First-principles data

SG4 run on Ni3CuTi12 [I4/mmm] finished: electronic DOS in a window of about ±0.4 eV centered on the Fermi energy = 1.200 states/eV per atom
HSE06 run on Zr3ScO [Pm-3m], titanium at the scandium position, on 1 of 8 sublattice sites finished: electronic DOS in a window of about ±0.4 eV centered on the Fermi energy = 0.698 states/eV per atom
PBEsol run on MoNb4HfN6 [R3], carbon at the nitrogen position (site 1 of 2), dopant: C, 16.7% finished: electronic DOS in a window of about ±0.4 eV centered on the Fermi energy = 0.292 states/eV per atom
HSE06 run on YNi4In [F-43m], Fe substituting for Ni, 1 in 16 finished: electronic DOS in a window of about ±0.4 eV centered on the Fermi energy = 0.400 states/eV per atom, DOS spin polarization near EF = -2.03 %, largest atomic spin magnetic moment = 3.326 μ_B
r2SCAN+D3(BJ) run on NbMo3S4Se4 [Pmm2] finished: electronic DOS in a window of about ±0.4 eV centered on the Fermi energy = 0.317 states/eV per atom
r2SCAN run on TiAl3-type Pd3V finished: electronic DOS in a window of about ±0.4 eV centered on the Fermi energy = 0.815 states/eV per atom, DOS spin polarization near EF = 38.55 %, largest atomic spin magnetic moment = 1.155 μ_B
r2SCAN run on pentavanadium octasulfide [C2/m], nickel at the vanadium position (site 1 of 3), on 1 of 10 sublattice sites finished: electronic DOS in a window of about ±0.4 eV centered on the Fermi energy = 0.512 states/eV per atom, DOS spin polarization near EF = 15.31 %, total spin moment per cell = 9.817 μ_B, largest atomic spin magnetic moment = 1.619 μ_B
AM05 run on ZnTi3N [P6_3/mmc] finished: electronic DOS in a window of about ±0.4 eV centered on the Fermi energy = 0.519 states/eV per atom
LDA run on Al2CaSi2 [P6_3/mmc], neutral missing calcium atom, 30-atom host supercell finished: electronic DOS in a window of about ±0.4 eV centered on the Fermi energy = 0.267 states/eV per atom
r2SCAN+rVV10 run on TaSn2S4Se2 [P-3m1], Al substituting for Sn, 1 in 8 finished: electronic DOS in a window of about ±0.4 eV centered on the Fermi energy = 0.312 states/eV per atom
PBEsol run on ordered CoSe1.75S0.25 [R3] finished: electronic DOS in a window of about ±0.4 eV centered on the Fermi energy = 0.715 states/eV per atom, mixing enthalpy with respect to Pa-3 CoS2 and Pa-3 CoSe2 = 10.36 meV atom⁻¹
r2SCAN run on Zn3GaAl12 [P4/mmm], neutral Zn vacancy (site 1 of 2), 32-atom cell finished: electronic DOS in a window of about ±0.4 eV centered on the Fermi energy = 0.370 states/eV per atom
PBEsol run on Sc4As3Te [P6_3/mmc] finished: electronic DOS in a window of about ±0.4 eV centered on the Fermi energy = 0.294 states/eV per atom
MS-B86bl run on IrZrAs [P31m], silicon at the arsenic position (next to 3 Ir and 6 Zr), on 1 of 9 sublattice sites (remark: doubtful: the average over energy may be far from the value at the Fermi level itself, and can even change the other way) finished: electronic DOS in a window of about ±0.4 eV centered on the Fermi energy = 0.573 states/eV per atom
PBEsol run on Ni2Au3CuSn6 [P-3m1], neutral Cu-on-Sn antisite (site 2 of 3), 36-atom cell finished: electronic DOS in a window of about ±0.4 eV centered on the Fermi energy = 0.407 states/eV per atom
HSE06 run on ditantalum silicide [I4/mcm], indium at the silicon position, on 1 of 8 sublattice sites finished: electronic DOS in a window of about ±0.4 eV centered on the Fermi energy = 0.448 states/eV per atom
HSE06 run on NiAs-type palladium monotelluride, chlorine at the tellurium position, on 1 of 16 sublattice sites finished: electronic DOS in a window of about ±0.4 eV centered on the Fermi energy = 0.418 states/eV per atom
HSE06 run on Pd6ZrSi4 [P-6m2], zinc at the palladium position (4-fold site), on 1 of 18 sublattice sites finished: electronic DOS in a window of about ±0.4 eV centered on the Fermi energy = 0.282 states/eV per atom
r2SCAN+SOC run on WMo3S2Te6 [Pm] finished: electronic DOS in a window of about ±0.4 eV centered on the Fermi energy = 0.304 states/eV per atom
rVV10 run on ordered SnSe1.5Te0.5 [Pm], germanium at the tin position (next to 5 Se and 1 Te), on 1 of 8 sublattice sites (remark: doubtful: it relaxed to a cell whose proportions differ from the given one's by over 8%) finished: electronic DOS in a window of about ±0.4 eV centered on the Fermi energy = 0.506 states/eV per atom
PBEsol run on GaCu4Ca2Si3 [P-4m2], neutral missing calcium atom, 30-atom host supercell finished: electronic DOS in a window of about ±0.4 eV centered on the Fermi energy = 0.424 states/eV per atom
PBEsol run on Ti4La3SrO12 [Pmm2] finished: electronic DOS in a window of about ±0.4 eV centered on the Fermi energy = 0.373 states/eV per atom
r2SCAN+D3(BJ) run on Al4ScY3 [P4/mmm] finished: electronic DOS in a window of about ±0.4 eV centered on the Fermi energy = 0.440 states/eV per atom
r2SCAN run on Zr2PdNiCu2In2 [P-4m2] finished: electronic DOS in a window of about ±0.4 eV centered on the Fermi energy = 0.415 states/eV per atom
HSE06 run on Ga2Y4O [I4/mmm] finished: electronic DOS in a window of about ±0.4 eV centered on the Fermi energy = 0.329 states/eV per atom
PBEsol run on ZnNiPtHf [F-43m], neutral platinum antisite on the hafnium site, 32-atom host supercell finished: electronic DOS in a window of about ±0.4 eV centered on the Fermi energy = 0.579 states/eV per atom
HSEsol run on Pd3Ge [I4/mcm], silver at the palladium position (13-fold site), on 1 of 24 sublattice sites finished: electronic DOS in a window of about ±0.4 eV centered on the Fermi energy = 0.206 states/eV per atom
PBEsol run on IrHf2Si2 [C2/m], bismuth at the silicon position, on 1 of 12 sublattice sites finished: electronic DOS in a window of about ±0.4 eV centered on the Fermi energy = 0.366 states/eV per atom
PBEsol run on Pd3RuSc4 [P4/mmm], iridium at the ruthenium position, on 1 of 4 sublattice sites finished: electronic DOS in a window of about ±0.4 eV centered on the Fermi energy = 0.561 states/eV per atom
PBEsol run on WTa4C2N3 [Cm], neutral nitrogen antisite on the carbon site (site 2 of 2), 30-atom host supercell finished: electronic DOS in a window of about ±0.4 eV centered on the Fermi energy = 0.278 states/eV per atom
LDA run on NiMn3Ta2 [P6_3/mmc] finished: electronic DOS in a window of about ±0.4 eV centered on the Fermi energy = 0.992 states/eV per atom
LDA run on CoTiSi [P4/nmm], neutral missing cobalt atom, 24-atom host supercell finished: electronic DOS in a window of about ±0.4 eV centered on the Fermi energy = 0.794 states/eV per atom